Computed values

## amorphous InGaZnO4, O atom (bonded to 2 In and 1 Ga; 3.43 Å from the defect) at an O vacancy holding one H (charge -1; as H on metal; the missing O was bonded to 2 Ga and 1 Zn; nearest metals In at 2.0 Å, In at 2.1 Å, In at 2.4 Å, Ga at 2.8 Å and Ga at 3.5 Å)
r²SCAN results
remark: not checked against measurements; a learned potential made the glass; it may ionize in a larger cell; metals trap two of the electrons, and in HSE06 such forms are almost never as stable as charge +1; without the cell's charged background, about 0.2 eV higher per unit of positive charge; with the core hole its sign may differ
initial-state ΔBE(O 1s) vs. the O mean in the defect-free film: -0.18 eV
initial-state oxygen 1s core-electron binding energy minus that of the same atom without the defect: -0.11 eV